First-principles data

formula, functional, share of atoms swapped into the seed layer [%]
Rh grown at 0.5 ML/s on Rh(100) held at 600 K, PBE hop and exchange barriers with kinetic Monte Carlo, 0.0